First-principles data

bare beta-Ga$_{2}$O$_{3}$(010), reaction GaCl3(py)* + pyridine(g) → GaCl3(py)2* (py = pyridine) at a top Ga atom (originally bonded to 3 O), cell area 1.37 nm²; HSE06-D3(BJ)//r2SCAN+rVV10 (remark: not checked against measurements; a state may be metastable; crowded by its periodic images; the surface is metastable, as it has a lower form); ΔE of ligand uptake: -0.59 eV
the aqueous cleavage of the Ge-O bond of GeCl(OH)2-OGeH3 (a cluster model of GeO2) by HF with H3O⁺, 3 further explicit waters, etchant at 1 mol/L, its parts already together, associative path; PBE0-D3(BJ)/SMD//B3LYP-D4 (remark: this method missed its lab check); Gibbs energy of activation at 25 °C taken as the largest increase from the reactants or any preceding minimum: 41.3 kJ/mol; lg(k/s⁻¹) per bond from Eyring theory at 25 °C and c(preassociated etchant) = 1 mol/L: 5.6
SiFI₃ adsorbed at the Ni-terminated (100) face of δ-Ni₂Si, with axes b < a < c; r2SCAN+rVV10//rev-vdW-DF2 (remark: the same calculation in rev-vdW-DF2 missed its lab check on binding energies); adsorption free energy in the harmonic approximation at 200 °C and 10 Pa: -0.59 eV; adsorption free energy in the harmonic approximation at 300 °C and 10 Pa: -0.32 eV; adsorption free energy in the harmonic approximation at 400 °C and 10 Pa: -0.05 eV
gaseous GaCl2(PH3)⁺, singlet, cation of: dichloro(phosphine)gallium; ωB97X-D3(BJ); distance from the gallium centre to a ligand chlorine atom: 2.072 Å; Ga–P distance: 2.397 Å; Cl-Ga-Cl bond angle: 136 deg; minimum Cl-Ga-P angle: 111 deg; maximum Cl–Ga–P valence angle: 112 deg
freestanding HfO$_{2}$ membrane with (001) faces and 6 cation layers, derived from the polar oIII polymorph (Pca2_1), polar axis c, 1×2 cell, with 2 × (OH⁻ added on the positive face and H⁺ added on the negative face), doped with 1 Y for Hf and 1 interstitial H per 52 Å² cell, dopants in the middle layers; r2SCAN+rVV10 (remark: not checked against measurements; includes a lasting rearrangement of the host); mean Y ECoN: 7.6; average Y bond length: 2.318 Å; average Bader charge of Y: 2.25 e; minimum Y–H distance: 3.08 Å; mean bond-vector change far from the dopant atoms: 0.13 Å
α-cristobalite SiO$_{2}$(101) surface with 4.9 single silanol groups per nm², reacted ClF3 (split into ClF2HO (with OH from the slab, with no bond to the surface) and F (on Si)), surface concentration Γ = 0.61 nm⁻²; r2SCAN on r2SCAN+rVV10 geometries (remark: other products may be lower); ΔE$_{vac}$ (adsorbate-covered minus adsorbate-free surface): 0.56 eV
the gas-phase reaction PtCl → Pt + Cl; a collision-limit estimate on PBE0-D3(BJ) (remark: not checked against measurements; spin-orbit coupling is treated only roughly; a ground state's spin is unsure); maximum possible log10 k∞ at 200 °C, k∞ in s⁻¹: -17.4; maximum possible log10 k∞ at 300 °C, k∞ in s⁻¹: -11.8; maximum possible log10 k∞ at 400 °C, k∞ in s⁻¹: -7.8
HfPtAl (space group P$\bar{6}$2m, hexagonal), at the r2SCAN equilibrium geometry; DFT-PBEsol; resistivity–mean free path product for transport along a, constant-λ approximation: 25.7 ×10⁻¹⁶ Ω m²; c-axis ρ₀λ figure of merit in the constant-mean-free-path approximation: 8.72 ×10⁻¹⁶ Ω m²; ρ·λ (constant-MFP model, with ρ taken as 3/Tr σ): 15.6 ×10⁻¹⁶ Ω m²
cubic BAs (space group F-43m), interstitial H next to interstitial H, charge 0, C3v symmetry, local vibrational mode: the highest of 6, mainly a stretch of B-H; DFT-r2SCAN (remark: the cell may be too small); ν$_{anh}$(0→1) of the uncoupled mode: 2519 1/cm; anharmonic first-overtone frequency: 4935 1/cm; anharmonic v = 0 → 1 transition wavenumber on deuteration (H → D): 1863 1/cm; anharmonic isotopic frequency ratio ν_H/ν$_{D}$: 1.352; relative frequency shift due to anharmonicity Δν$_{anh}$/ν$_{harm}$: -3.9 %
bare RuAl (110) substrate, F atom (in F3S; bonded to S; one of 3 alike) of reacted SF6 (split into F3S (on Ru), 2 × F (on Al and Ru) and F (on Al)), surface concentration Γ = 1.00 nm⁻²; r2SCAN ΔSCF on r2SCAN+rVV10 geometries (remark: its lab check passed, but had no case like this; other products may be lower); F 1s binding energy (referenced to the Fermi level, calibrated to one measured line): 685.96 eV
wurtzite gallium nitride (space group P6$_{3}$mc, hexagonal), Br$_{N}$, defect charge +2, conc. 1E20 cm-3, w/o free-carrier scattering, directional avg.; HSE06 (partly with r2SCAN force constants) + T-matrix and Boltzmann transport (remark: the same calculation in r2SCAN missed its lab check on dopants that give free carriers; the defect's scattering is probably a little low); 300 K lattice thermal conductivity with phonon MFPs boundary-limited to 20 nm: 14.6 W m-1 K-1; 300 K lattice thermal conductivity with phonon MFPs boundary-limited to 100 nm: 28.6 W m-1 K-1; 300 K lattice thermal conductivity with phonon MFPs boundary-limited to 1000 nm: 50.9 W m-1 K-1
pair of neutral Hf and Pb atoms in vacuum, lowest electronic state found, unrestricted calculation; scalar-relativistic Hartree-Fock (remark: unlike r2SCAN's); difference between the numbers of majority- and minority-spin electrons at 1.1 Å: 4; difference between the numbers of majority- and minority-spin electrons at 1.3 Å: 4; difference between the numbers of majority- and minority-spin electrons at 1.6 Å: 2; difference between the numbers of majority- and minority-spin electrons at 2.2 Å: 4; difference between the numbers of majority- and minority-spin electrons at 2.4 Å: 4
amorphous carbon-doped silicon oxide (SiCOH) with a methyl/Si molar ratio of unity (represented by Si$_{22}$C$_{22}$O$_{33}$H$_{66}$), one Ne atom; r2SCAN+rVV10 (remark: not checked against measurements; the glass is a bond-switching model; in some cells the gas only turns or shifts at the saddle, or what the saddle joins is unconfirmed, or the barrier is only a lower bound for its path, or one of the path's saddles is unconfirmed, so the barrier may be too low); energy barrier for permeation from the gas phase to the highest saddle point on the most favourable path through the glass, median across 5 simulation cells: 0.13 eV; gas permeation activation barrier with zero-point vibrational energy (free gas to the highest point on the easiest path through the amorphous matrix, median for 5 cells): 0.14 eV; migration barrier from the lowest-energy site to the highest saddle point on the most favorable path through the glass, median across 5 simulation cells: 0.26 eV; zero-point-corrected migration barrier (maximum along the most favorable pathway through the glass, referenced to the deepest site, median of 5 simulation cells): 0.26 eV
pair of neutral Cl and Cu atoms in vacuum, minimum-energy electronic state among those found; scalar-relativistic r2SCAN; HOMO level at 1.8 Å separation: -6.14 eV
monoclinic HfO2 (space group P21/c), Nb on Hf's site next to Si on Hf's site, charge +1, C1 symmetry, atom: the defect's Si, with 4 O as neighbours; DFT-r2SCAN; highest single-atom vibrational wavenumber with all other atoms frozen: 630 1/cm; Einstein-oscillator wavenumber ν̃_E for one atom vibrating along its second-stiffest axis in an otherwise rigid lattice: 601 1/cm; Einstein wavenumber along the softest principal axis (all other atoms fixed): 505 1/cm
splitting of GaCl(NH$_{2}$)$_{2}$⁺ in vacuum into neutral GaCl(NH$_{2}$) and the NH$_{2}$ cation; ωB97M-V//ωB97X-D3(BJ) (remark: not checked against measurements); ΔE of dissociation at 0 K: 5.54 eV
adsorption structure of SF$_{4}$ on bare, non-hydroxylated α-Al$_{2}$O$_{3}$(0001), coverage 0.73 per nm², reacted: split into SF3 (on O) and F (on Al), 1 S-F bond opened; ωB97M-V//r2SCAN+rVV10 (remark: not checked against measurements; other products may be lower); reactive adsorption energy from the gas (negative if exothermic): -1.93 eV
Ge–Ge bond scission by HF$_{2}$⁻ in water for the germanium model cluster GeF$_{3}$–GeH$_{3}$, 3 added explicit waters, c(etchant) = 1 mol/L, associative path instead of the lowest path located; LC-ωPBE-D3(BJ)/SMD//B3LYP-D4 (remark: this method missed its lab check; rough, as a constrained structure stands in for a saddle; ωB97M-V's barriers for Ge and SiGe are far above those from measured etch rates); Gibbs energy of activation at 25 °C taken as the largest increase from the reactants or any preceding minimum: 148.2 kJ/mol
carbon (space group Fd$\bar{3}$m, cubic), B$_{C}$-v$_{C}$, charge 0, spin 1/2, about Cs symmetry, nucleus: C with 4 C at 1.54 to 1.56 Å, 2.44 Å from the atom with the most spin, mean of 2 alike, the higher in isotropic coupling's size of 2 such; PBEsol on HSE06 geometries (remark: may be spin-contaminated); ¹³C Fermi contact term a: 19.8 MHz; axial component b of the carbon-13 hyperfine tensor (A∥ = a + 2b): 3.24 MHz; net spin within the atom's Voronoi cell: 0.025 electrons
TiF$_{4}$ adspecies on the Si termination of C54 TiSi$_{2}$(111); RPBE//rev-vdW-DF2 (remark: the same calculation in rev-vdW-DF2 missed its lab check); ΔE$_{ads}$ (negative for stable adsorption): 0.09 eV; reaction energy of formation from solid titanium, gaseous HF and gaseous H$_{2}$: -5.59 eV
IGZO (space group P2/m, monoclinic), v$_{Zn}$, ordered-cation model, N↑ − N↓ equivalent to 1 μB at q = +1 and 0 μB at q = 0; HISS (remark: one charge is never the lowest (negative U); such barriers missed their lab check, and real ones can be far lower); classical barrier for electron capture at charge state +1 (configuration-coordinate diagram): 0.04 eV; electron capture barrier from Marcus theory (initial charge state +1): 0.05 eV; non-radiative hole-capture barrier by Marcus theory, starting from charge state 0: 0.00 eV
clean (111) surface of rhodium, O atom (in O2; bonded to O, and to 2 Rh of the surface) of reacted O3 (split into O (on Rh) and O2 (on Rh)), surface concentration Γ = 1.01 nm⁻²; r2SCAN on r2SCAN+rVV10 geometries (remark: other products may be lower); Bader effective charge of oxygen in the ground state: -0.39 e; net Bader charge of the core-ionized oxygen atom, core-hole charge included: -0.33 e; change in adsorbate Bader electron population from the ground state to the core-hole state (overestimates electron transfer): 0.87
amorphous In-Ga-Zn-O (In:Ga:Zn = 3:1:2), O atom (bonded to 3 In and 1 Zn; 3.99 Å from the defect) at an O vacancy (charge +2; the missing O was bonded to 2 In, 1 Ga and 1 Zn; nearest metals In at 2.1 Å, In at 2.3 Å, Ga at 2.4 Å, Zn at 2.9 Å and Ga at 3.3 Å); DFT-r2SCAN (remark: not checked against measurements; a learned potential made the glass; includes a lasting rearrangement of the glass; without the cell's charged background, about 0.2 eV higher per unit of positive charge; with the core hole its sign may differ); O 1s XPS binding energy shift (initial-state approximation) referenced to the mean of all O sites in the defect-free film: 0.48 eV; initial-state O 1s core-level binding energy shift relative to the same atom in the defect-free structure: 0.35 eV
gas-phase dissociation 1,3-C4H6 → CH2CHCCH2 + H, parent molecule: 1,3-butadiene; ωB97M-V//ωB97X-D3(BJ) (remark: not checked against measurements); 0 K bond dissociation energy: 4.20 eV